CdAl4SbAs3Se [Pm] / EV93 / hole effective mass (harmonic mean over directions): 0.319 m_e
Li5NaO6 [R32] / r2SCAN meta-GGA / hole effective mass (harmonic mean over directions): 1.987 m_e
Pb4GeTe5 [I4] / r2SCAN meta-GGA (remark: doubtful) / hole effective mass (harmonic mean over directions): 0.192 m_e
Mg3Te2Se [Immm] / LAK / hole effective mass (harmonic mean over directions): 0.517 m_e / energy relative to the composition-weighted average of MgSe and MgTe in their Fm-3m forms: 27.67 meV atom⁻¹